Ca2GeO4 [P21/c], (103) surface by r2SCAN meta-GGA → γ<sub>surf</sub> 0.9 J/m²
tetragonal SrPd<sub>2</sub>Zn<sub>2</sub> (110) [I4/mmm, tetragonal] by r2SCAN meta-GGA → γ<sub>surf</sub> 1.0 J/m²
monoclinic AgGe<sub>3</sub>Te<sub>4</sub> (20-1) [Pm, monoclinic] by r2SCAN+rVV10 → γ<sub>surf</sub> 0.5 J/m²
trigonal LuAgTe<sub>2</sub> (11-20) [P3m1, trigonal] by r2SCAN meta-GGA → γ<sub>surf</sub> 0.4 J/m²
cubic Mo<sub>3</sub>Ir (110) [Pm-3n, cubic] by r2SCAN meta-GGA → γ<sub>surf</sub> 3.0 J/m²
monoclinic Mo<sub>5</sub>Cr<sub>11</sub> (021) [Pm, monoclinic] by r2SCAN+rVV10 → γ<sub>surf</sub> 3.2 J/m²
Gd3WO6(BO3) [P63], (21-30) surface by r2SCAN meta-GGA → γ<sub>surf</sub> 1.1 J/m²
tetragonal CsMg<sub>4</sub>P<sub>3</sub> (001) [P4/mmm, tetragonal] by r2SCAN meta-GGA (remark: may be polar) → γ<sub>surf</sub> 0.7 J/m²
tetragonal BiGa<sub>2</sub>Se<sub>4</sub> (211) [P4/nnc, tetragonal] by r2SCAN+rVV10 → γ<sub>surf</sub> 0.5 J/m²
orthorhombic SrNb<sub>6</sub>O<sub>16</sub> (031) [Amm2, orthorhombic] by r2SCAN meta-GGA → γ<sub>surf</sub> 0.9 J/m²
AgCuMgSiTe4 [I-4], (103) surface by r2SCAN+rVV10 → γ<sub>surf</sub> 0.5 J/m²
rhombohedral Hf<sub>2</sub>AuAl<sub>3</sub> (11-20) [R-3m, rhombohedral] by r2SCAN meta-GGA → γ<sub>surf</sub> 1.8 J/m²
Cu3TaTe2Se2 [Cmm2], (130) surface by r2SCAN meta-GGA → γ<sub>surf</sub> 0.6 J/m²
ZrAuGa [P-6m2], (0001) surface by DFT (PBEsol) → γ<sub>surf</sub> 1.7 J/m²
ZrNi2Al5 [I4/mmm], (114) surface, no spin by r2SCAN+rVV10 → γ<sub>surf</sub> 2.0 J/m²
orthorhombic BaSrMgAs<sub>2</sub> (130) [Cmc2<sub>1</sub>, orthorhombic] by r2SCAN+rVV10 → γ<sub>surf</sub> 0.8 J/m²
trigonal LaMg<sub>2</sub>P<sub>2</sub> (10-13) [P-3m1, trigonal] by DFT (PBEsol) → γ<sub>surf</sub> 0.8 J/m²
Sr3Nb2O7 [I4/mmm], (103) surface by r2SCAN meta-GGA → γ<sub>surf</sub> 1.1 J/m²
cubic Sc<sub>3</sub>TlB (100) [Pm-3m, cubic] by r2SCAN meta-GGA → γ<sub>surf</sub> 1.2 J/m²
MnPt8 [I4/mmm], (411) surface by r2SCAN meta-GGA → γ<sub>surf</sub> 1.9 J/m²
tetragonal Ga<sub>2</sub>SnTe (211) [I-42d, tetragonal] by r2SCAN+rVV10 → γ<sub>surf</sub> 0.6 J/m²
Ag4Sn3Se8 [R-3m], (11-20) surface by r2SCAN+rVV10 → γ<sub>surf</sub> 0.4 J/m²
rhombohedral Ca<sub>4</sub>IrO<sub>6</sub> (11-20) [R-3c, rhombohedral] by r2SCAN meta-GGA → γ<sub>surf</sub> 1.0 J/m²
orthorhombic SrNiIn<sub>4</sub> (010) [Cmcm, orthorhombic], nonmagnetic calculation by DFT (PBEsol) → γ<sub>surf</sub> 0.8 J/m²
monoclinic AsHS<sub>2</sub> (310) [Cc, monoclinic] by r2SCAN meta-GGA → γ<sub>surf</sub> 0.1 J/m²
CuPt-ordered Ga<sub>0.5</sub>Al<sub>0.5</sub>As (01-18) by r2SCAN+rVV10 → γ<sub>surf</sub> 0.9 J/m²
β-CrAsO<sub>4</sub> (011) by r2SCAN+U → γ<sub>surf</sub> 1.2 J/m²
Heusler Au<sub>2</sub>HfIn (211) by r2SCAN meta-GGA → γ<sub>surf</sub> 1.2 J/m²
orthorhombic Mg<sub>3</sub>Zr<sub>2</sub>O<sub>7</sub> (111) [Cmcm, orthorhombic] by r2SCAN meta-GGA (remark: perhaps lowered by a distortion) → γ<sub>surf</sub> 1.2 J/m²
rhombohedral Y<sub>3</sub>Cu<sub>2</sub>Al<sub>7</sub> (0001) [R-3m, rhombohedral] by r2SCAN meta-GGA → γ<sub>surf</sub> 1.5 J/m²
Ba3O2Cl [C2/m], (20-1) surface by r2SCAN meta-GGA → γ<sub>surf</sub> 0.2 J/m²
cubic Ni<sub>7</sub>Al (110) [Fm-3m, cubic] by r2SCAN meta-GGA → γ<sub>surf</sub> 2.4 J/m²